First-principles data

DFT-PBEsol predicts that the (100) face of nickel selenite (NiSeO₃) (space group #62) (5.8 Å thick film) (remark: not the ground state) has a maximum local spin moment of 1.525 μ_B.